Simulation summary

According to ωB97M-V//ωB97X-D3(BJ), the gas-phase dissociative ionization e⁻ + BCl(PH3) → B(PH3)⁺ + Cl + 2 e⁻ (remark: not checked against measurements; a ground state's spin is unsure; the neutral has a lower form) has a thermochemical threshold energy at 0 K of 11.67 eV. At the LAK + Landauer transport level, Ti substituting for Al at the (211) twin boundary in θ-CuAl2 (2.71 at/nm² of solute) (remark: the same calculation in r2SCAN missed its lab check on pure metals' clean boundaries; may include another fault beside the boundary; the solute changed the boundary's structure; may not be converged) shows a specific resistance added to the clean boundary's of 0.198 fΩ m², a specific resistance of 1.15 fΩ m², a mean electron reflection probability of 51.7 % and a Landauer conductance per area of 0.4510 ×10¹⁵ S/m². According to ωB97M-V//ωB97X-D3(BJ), the gas-phase dissociation InMe(SH)⁺ → In(SH)⁺ + CH3 (remark: not checked against measurements) has a dissociation energy at 0 K of 2.87 eV. According to rev-vdW-DF2, gaseous SnF2 in the saturated vapor over solid Sn2F4 (molecules joined by long bonds, space group C2/c, 4 formula units per primitive cell) (remark: this method missed its lab check on differences between like compounds; melting and decomposition are ignored; this functional's sublimation energies depend on the pseudopotentials) has a mole fraction (at the temperature where the vapor pressure is 1 Torr) of 0.47. According to transition-state theory on rev-vdW-DF2//r2SCAN+rVV10, the reaction AsH3(g) → AsH2* + H* (dissociative adsorption) at two bonded surface atoms (bare Ge and bare Ge) on H-terminated Ge(110) except at the reaction site (cell cross-section 1.36 nm² parallel to the surface) (remark: r2SCAN+rVV10 missed its lab check on barriers) has a log10 of the rate of crossing the barrier in s⁻¹ (from the gas at 1 Torr, per free site, 300 °C) of 0.2, a log10 of the rate of crossing the barrier in s⁻¹ (from the gas at 1 Torr, per free site, 400 °C) of 0.6, a log10 of the rate of crossing the barrier in s⁻¹ (from the gas at 1 Torr, per free site, 500 °C) of 0.8, a log10 of the rate constant of crossing the barrier in s⁻¹ (from the adsorbed state, 300 °C) of 7.1, a log10 of the rate constant of crossing the barrier in s⁻¹ (from the adsorbed state, 400 °C) of 7.9 and a log10 of the rate constant of crossing the barrier in s⁻¹ (from the adsorbed state, 500 °C) of 8.5. At the ωB97M-V//r2SCAN+rVV10 level, acetic acid adsorbed on α-cristobalite SiO2(101) with 4.9 Si-CH3 per nm² (adsorbed as the whole molecule, 0.61 per square nanometre) (remark: not checked against measurements) shows an adsorption energy (negative if bound) of -0.50 eV. According to r2SCAN ΔSCF, silicon on the nitrogen site in beta-trisilicon tetranitride (P6_3/m, #176) (charge +1, on the N site with 3 Si at 1.73 Å, atom: N with 4 Si at 1.87 to 1.94 Å, 1.9 Å from the defect) (remark: such values missed their lab check) has a core-level N 1s binding-energy shift (relative to the same site in the perfect crystal) of 2.15 eV, a core-level N 1s binding-energy shift (relative to the mean over N's sites in the perfect crystal) of 1.85 eV, an initial-state part of the N 1s shift (relative to the same site in the perfect crystal) of 2.64 eV and a final-state (screening) part of the N 1s shift (relative to the same site in the perfect crystal) of -0.49 eV. According to r2SCAN+rVV10, SiMe3(OMe) adsorbed on amorphous HfO2 with 6.7 OH per nm² (adsorbed as the whole molecule, 0.84 per square nanometre) (remark: one small patch, and a learned potential made the glass) has a net Bader charge on the adsorbate of 0.01 e and a vacuum level shift on adsorption of -0.38 eV. At the RPBE//rev-vdW-DF2 level, CH3C(CH)N adsorbed on Ni(111) (remark: the same calculation in rev-vdW-DF2 missed its lab check) shows a formation energy (against CH4(g), NH3(g) and H2(g)) of 4.47 eV. According to rev-vdW-DF2//r2SCAN+rVV10, ZrCl4 adsorbed on bare rutile TiO2(110) (coverage 0.87 per nm², intact) (remark: not checked against measurements; depends on the slab's thickness; at best metastable, as a reacted form is lower in r2SCAN+rVV10) has an adsorption energy (negative if bound) of -1.86 eV. At the DD-PBE0 on HSE06 geometries level, a zirconium interstitial in elemental silicon (charge 0, spin 1, about C3v symmetry, nucleus: Si with 4 Si at 2.31 to 2.49 Å and 1 Zr at 2.48 Å, 2.48 Å from the atom with the most spin) (remark: the ground state is unsure; not fully relaxed; the isotropic part lacks core polarization) shows an isotropic ²⁹Si hyperfine coupling a of 7.67 MHz and an axial ²⁹Si hyperfine coupling b (A∥ = a + 2b) of -0.22 MHz. According to one-shot HSE06 on r2SCAN+rVV10 orbitals and geometries, a free-standing (11-20) film of 10 cation layers cut from wurtzite (P63mc) AlN (with 1 HF taken up on each face per 27 Å² cell) (remark: not checked against measurements; sensitive to the arrangement of H; the k-mesh can miss a band edge) has an ionisation energy (mean of both faces) of 7.46 eV, an electron affinity (mean of both faces) of 3.07 eV and a calculated band gap (counting any surface states) of 4.4 eV. According to r2SCAN+rVV10, zirconium-doped wurtzite AlN (6.25% of the cation sites) with 2.08% compensating cation vacancies ((0001) film, in-plane biaxial strain +1%, a single quasi-random Al44Zr3N48 configuration) has a density of 3.424 g/cm³, an effective polar phonon frequency (perpendicular to c) of 638 cm-1 and an effective polar phonon frequency (along c) of 515 cm-1. At the transition-state theory on rev-vdW-DF2//r2SCAN+rVV10 level, the reaction pyrrole → C4H4N* + H* (by C-H scission, on the surface's metal atoms) on pristine TiN(100) (cell footprint 1.16 nm², gas pressure set to 10 Pa) (remark: this method missed its lab check on sticking probabilities; with estimated vibrations) shows a Arrhenius activation energy of the reaction from the adsorbed state (250 °C) of 1.56 eV, a log10 of the rate constant of the reaction from the adsorbed state in s⁻¹ (250 °C) of -2.3, a log10 of the reverse rate constant in s⁻¹ (250 °C) of 6.0 and a log10 of the reaction probability per collision (250 °C) of -13.0. At the CCSD(T)//ωB97X-D3(BJ) level, gaseous Zn(OMe) (name: methoxozinc) (remark: not checked against measurements) shows a vertical ionization energy of 8.41 eV, a vertical electron affinity of 1.54 eV, an adiabatic electron affinity of 1.70 eV and an anion vertical detachment energy of 1.93 eV. According to scalar-relativistic r2SCAN, a neutral Al atom interacting with a neutral W atom in vacuum (lowest electronic state found, unrestricted calculation) (remark: spin-contaminated, so the true ground state's may differ) has a net number of unpaired spins (0.5 Å apart) of 1 and a net number of unpaired spins (2.2 Å apart) of 5. At the r2SCAN+rVV10 level, the reaction Br* + H* → HBr(g) (recombinative desorption) at facing atoms of two dimer rows (Ge-Br and Ge-H) on otherwise bare Si(001)-(2×1) (cell cross-section 2.36 nm² parallel to the surface) (remark: not checked against measurements; a bare dimer is flat rather than buckled in some state; a state with two lone dangling bonds may have a lower, spin-polarized form) shows a reaction energy (to the separated products) of 2.00 eV. At the DFT (PBEsol) level, Hf0.5Zr0.5O2:Gd,Sc (antipolar Pbca, Gd = 6.25% of cations, Sc = 6.25% of cations, compensating V_O = 3.12% of O sites) (zero pressure, one Hf14Zr14Gd2Sc2O62 SQS) (remark: not checked against measurements; the polar phase is strongly distorted) shows an energy relative to the polar Pca21 phase of -0.8 meV per formula unit. According to r2SCAN (VASP), interstitial He at the antiphase boundary on (110) in GaAs (F-43m) (after sliding sideways from the ideal structure, charge 0, relative to its lowest site in the bulk) (remark: not checked against measurements) has a site energy (1.0 Å from the fault's middle, beside 3 Ga and 1 As) of 0.009 eV, a site energy (1.0 Å from the fault's middle, beside 1 Ga and 3 As) of 0.127 eV, a site energy (3.0 Å from the fault's middle, beside 4 Ga) of -0.019 eV and a site energy (7.0 Å from the fault's middle, beside 4 As) of 0.182 eV. At the HISS level, a Si dangling bond (backed by three Si, a model of the Pb1 centre) near the interface of interface between Si4O5N2 and Si(001) (1.0 Å into the Si from interface 2, total charge 0, reaction: Si-H + H′2 → Si-H′ + HH′) (remark: one path at one site in one model; the same calculation in HSE06 missed its lab check) shows an energy of the initial state relative to the neutral passivated site alone and H2 in the gas of 0.44 eV, an energy of the transition state relative to the neutral passivated site alone and H2 in the gas of 4.05 eV and an energy of the final state relative to the neutral passivated site alone and H2 in the gas of 0.44 eV. According to ωB97X-D3(BJ), gaseous LuCl2⁺ (singlet, cation of: lutetium dichloride) has a Lu-Cl distance (center to ligand) of 2.300 Å and a Cl-Lu-Cl angle of 115 degrees. At the DFT (PBEsol) level, perovskite-type CaTiO3 in which zirconium replaces 1 of the titanium atoms in 8 formula units (unstressed P1 phase) (remark: not checked against measurements) shows a lowest zone-center optical phonon (40-atom cell, no LO-TO splitting) of 79 cm-1 and a highest zone-center optical phonon (40-atom cell, no LO-TO splitting) of 803 cm-1. At the r2SCAN + SOC + Boltzmann transport with a constant mean free path level, LiRh2Si2 (P4/mbm, #127) (at the r2SCAN equilibrium geometry) (remark: the same calculation in r2SCAN missed its lab check; the mean Hall coefficient's sign depends on the scattering that is assumed) shows an ordinary weak-field Hall coefficient at 295 K (negative if electron-like) (field along a) of 1.73 ×10⁻¹⁰ m³/C, an ordinary weak-field Hall coefficient at 295 K (negative if electron-like) (field along c) of -3.29 ×10⁻¹⁰ m³/C and an ordinary weak-field Hall coefficient at 295 K (negative if electron-like) (averaged over directions) of 0.055 ×10⁻¹⁰ m³/C. At the optB88-vdW//PBE0-D3(BJ) level, the gas-phase reaction Nb(CH3O)5 → NbH(CH3O)4 + HCHO (remark: not checked against measurements) shows a reaction enthalpy at 298 K of 202.7 kJ/mol. According to TASK, the C-for-Si substitution in the near-interface region of SiO2 on polar-oriented 4H-SiC (distance from interface 1 3.2 Å, within 4H-SiC, (0001) Si-face in contact with SiO2) (remark: one site in one model; the same calculation in HSE06 missed its lab check) has a transition level above valence band of 4H-SiC (0/-1) of 2.87 eV. At the RPBE on r2SCAN+rVV10 geometries level, one titanium atom on free-standing monolayer 1H-WSe2 with oxygen in place of one selenium of the upper face (remark: the same calculation in r2SCAN+rVV10 missed its lab check; a lower state that displaces an atom of the sheet isn't counted) shows a binding energy (at its deepest site, against the free atom, positive if bound) of 2.30 eV and an energy relative to an adatom on the pristine sheet (at its deepest site) of -1.12 eV. According to DFT (r2SCAN), an O atom (bonded to 1 In and 2 Ga; 2.59 Å from the defect) at interstitial H (charge -1; as a hydroxyl; nearest metals Ga at 2.4 Å, Ga at 2.5 Å, Ga at 2.5 Å, Ga at 2.7 Å and In at 3.3 Å) in amorphous In-Ga-Zn oxide (In:Ga:Zn = 1:3:2) (remark: not checked against measurements; a learned potential made the glass; it may ionize in a larger cell; metals trap two of the electrons, and in HSE06 such forms are almost never as stable as charge +1; without the cell's charged background, about 0.2 eV higher per unit of positive charge; with the core hole its sign may differ) has an initial-state O 1s binding-energy shift (relative to its element's mean in the defect-free film) of -0.25 eV and an initial-state O 1s binding-energy shift (relative to the same atom without the defect) of -0.27 eV. According to DFT (r2SCAN), Zn on the Ru site at the Σ3 (112)[1-10] symmetric tilt grain boundary of CsCl-type RuAl (4.59 at/nm² of solute) (remark: the solute changed the boundary's structure) has a shortest Zn-Al distance of 2.57 Å, a shortest Zn-Ru distance of 2.58 Å, a Bader charge of the Zn solute of -0.18 e and an expansion normal to the boundary, relative to the clean one of 0.01 Å. At the DFT (PBEsol) level, a single ruthenium atom adsorbed on the silicon-terminated (210) face of RuSi in the CsCl structure (lowest-energy termination, no surface reconstruction) (remark: the same calculation in r2SCAN missed its lab check on pure metals' adatoms; uses lower magnetic states in which it wasn't relaxed; this ideal face wouldn't be stable in equilibrium) shows a migration barrier (along [001]) of 1.34 eV and an activation energy of diffusion, formation plus migration (along [001], stoichiometric crystal at 300 °C) of 2.39 eV. According to r2SCAN-D4//ωB97X-D3(BJ), the SiH(PH3)⁻ + H dissociation channel of electron attachment to an isolated SiH2(PH3) molecule (remark: not checked against measurements) has a thermochemical threshold energy at 0 K of 2.37 eV. At the r2SCAN+rVV10 with HSE06 band edges level, a boron interstitial in alpha-tin(II) oxide (P4/nmm, #129) (remark: a lower state may be missing; this method missed its lab check) shows a highest stable charge of 1 e and a lowest stable charge of 0.00 e. At the transition-state theory on rev-vdW-DF2//r2SCAN+rVV10 level, bis(cyclopentadienyl)ruthenium adsorbed on a full inhibitor layer of trimethoxy(propyl)silane (bound by Si(nPr)(OMe)3 → SiC6H15O3* + ½ H2; 1.9 per nm²) on bare Ru(0001) (1.57 nm² cell) (remark: not checked against measurements; with estimated vibrations) shows a Arrhenius activation energy of molecular desorption (250 °C) of 0.51 eV, a log10 of the rate constant of molecular desorption in s⁻¹ (150 °C) of 10.2, a log10 of the rate constant of molecular desorption in s⁻¹ (250 °C) of 11.4 and a log10 of the rate constant of molecular desorption in s⁻¹ (350 °C) of 12.2.